Simulation summary

| Compound | Space group | Method | Remark | Result |
|---|---|---|---|---|
| titanium copper silicide Ti2Cu3Si | P63/mmc, No. 194 | DFT-HSE06 | doubtful: it includes the strain energy of another functional's geometry | formation energy -0.32 eV per atom |
| NbSiSe | P4/nmm | rev-vdW-DF2 | - | density of states within about 0.4 eV of the Fermi level 0.416 states/eV per atom |